compound & space group & case & functional & remark & result \\
\hline
W2MoCo3 & Pmm2 & (010) biaxial strain, ε = +2.4% & HISS & doubtful & total energy per atom referenced to zero strain 12.36 meV atom⁻¹ \\
Sc3Zn4Si4 & Immm & -1.2% uniaxial deformation along [010] & PET-OMAD-S (machine-learned potential) & - & total energy per atom referenced to zero strain 0.665 meV atom⁻¹; uniaxial stress (+ tensile, − compressive) -1.143 GPa \\
CrCo3S4 & P-43m & (001) biaxial strain, ε = +2% & PET-OMat-S (machine-learned potential) & - & total energy per atom referenced to zero strain 5.223 meV atom⁻¹; half-trace of the in-plane stress tensor (compression negative) 2.359 GPa \\
CdZn2STe2 & C222 & (001) biaxial strain, ε = -1% & MACE-MPA-0 (machine-learned potential) & - & total energy per atom referenced to zero strain 0.964 meV atom⁻¹; half-trace of the in-plane stress tensor (compression negative) -0.617 GPa \\